First-principles data

crystal	space group	method	result
Cs3TlMo2O8	P-3m1	DFT-r2SCAN	hole mass (in the ab plane) 3.1 m_e; hole mass (along c) 25 m_e
triclinic BFeLiO₃	P1	r2SCAN+U	energy above hull 6 meV/atom; density 3.44 g/cm³
TiTaMn	Imma	DFT-r2SCAN	absorption of a small sphere in water (400 to 700 nm) 11 μm²/μm³; absorption of a small sphere in water (700 to 1350 nm) 3.5 μm²/μm³
orthorhombic Ga₄PdRhY₂	Amm2	DFT-r2SCAN	electrons per atom (filled shells, Ga 4s) 1.1; band centre from the Fermi level (filled shells, Ga 4s) -6.68 eV; electrons per atom (filled shells, Ga 4p) 2.2; band centre from the Fermi level (filled shells, Ga 4p) -2.83 eV
EuRhTeO6	P-31c	DFT-r2SCAN	plasma frequency 0.30 eV; rms Fermi velocity 0.46 ×10⁵ m/s; resistivity times mean free path 281 ×10⁻¹⁶ Ω m²; lowest plasma frequency 0.30 eV; highest plasma frequency 0.31 eV; resistivity times mean free path along best axis 268 ×10⁻¹⁶ Ω m²
trigonal F₉K₃Na₂Tl	P3̄m1	DFT-r2SCAN	mean Bader basin volume (K) 21.0 Å³; mean Bader basin volume (Na) 7.2 Å³; mean Bader basin volume (Tl) 14.4 Å³; mean Bader basin volume (F) 17.0 Å³
hexagonal ZnS (zinc sulfide)	P6₃mc	DFT-r2SCAN	mean Bader charge (Zn) 0.96 e; mean Bader charge (S) -0.96 e
Ti2Te3	P-31c	DFT-HSE06	computed band gap 0.00 eV
tetragonal Au₄CuSc₅	P4/mmm	DFT-r2SCAN	formation energy -0.74 eV/atom
triclinic C₃H₉ClN₄O₇	P1̄	r2SCAN+rVV10	field gradient Vzz (Cl) -1.11 ×10²¹ V/m²; field gradient's asymmetry (Cl) 0.80; quadrupole coupling size (Cl) 2.19 MHz; highest NQR line (Cl) 1.20 MHz
orthorhombic Co₆Hf₅Sc	Cmmm	DFT-r2SCAN	states at the Fermi level 0.36 per eV per atom
rhombohedral BiPtTi	R3̄m	r2SCAN+rVV10	computed band gap 0.00 eV